PET-OMAD-S (machine-learned potential) run on Ge1 Mo1 Si5 W2 (Cm, monoclinic) (remark: without LO-TO splitting) finished: highest optical phonon frequency at Γ = 411 cm^-1